compound & space group & theory & result \\
\hline
Y$_5$PtAu$_2$ & Pbam & DFT-r2SCAN & ΔE$_f$ -0.8 eV/atom \\
Ni5Al3 & Pbam & DFT-r2SCAN & Ni 3d partial density of states at the Fermi level per eV per Ni atom 0.58; Al 3p partial density of states at the Fermi level per eV per Al atom 0.27 \\
La$_2$Ag$_4$GaAl$_3$ & P$\bar{4}$m2 & DFT-r2SCAN & ΔE$_f$ -0.4 eV/atom \\
Tl3ScPu3S8 & R-3m & r2SCAN+rVV10 & mean atomic volume 27 Å^3/atom \\
Rb$_3$CaCd$_2$F$_9$ & P$\bar{3}$m1 & DFT-HSE06 & theoretical VBM–CBM gap 6.3 eV \\
Tl$_2$AgScCl$_6$ & R$\bar{3}$ & r2SCAN+rVV10 & absolute value of eQV_zz/h at the scandium nucleus 1.87 MHz; Sc NQR frequency ν$_{NQR}$ (highest line) 0.401 MHz; EFG V$_{zz}$ (Cl) 6.18 ×10²¹ V/m²; asymmetry parameter of the electric field gradient at Cl 0.05; absolute value of eQV_zz/h at the chlorine nucleus 12.2 MHz; Cl NQR frequency ν$_{NQR}$ (highest line) 6.11 MHz \\
Cs$_2$MgPu$_2$Se$_6$ & C2/m & r2SCAN+rVV10 & mean atomic volume 34 Å^3/atom \\
Ti$_2$NiCu & P4/mmm & DFT-r2SCAN & ΔE$_f$ -0.2 eV/atom \\
CsSiBO$_4$ & Pna2$_1$ & DFT-r2SCAN & hole effective mass along a 2.1 m₀; hole effective mass along the b axis 4.2 m₀; effective mass of holes in the c direction 13 m₀ \\
K$_2$Sc$_2$HfS$_6$ & C2/m & DFT-r2SCAN & effective mass of electrons along the crystallographic b axis 0.59 m₀; electron effective mass along a direction 2° from [100] 0.66 m₀; electron effective mass at 2° from c* 1.9 m₀ \\
K$_2$Sn$_3$Cl$_8$ & C2/m & r2SCAN+rVV10 & centroid of the occupied Cl 3p PDOS (E$_{VBM}$ = 0) -2.47 eV \\
Rh$_5$AgGa$_4$ & P4/mmm & DFT-r2SCAN & Rh 4d partial density of states at the Fermi level per eV per Rh atom 0.41; Ag 4d partial density of states at the Fermi level per eV per Ag atom 0.099; Ga 4s partial density of states at the Fermi level per eV per Ga atom 0.012; Ga 4p partial density of states at the Fermi level per eV per Ga atom 0.084 \\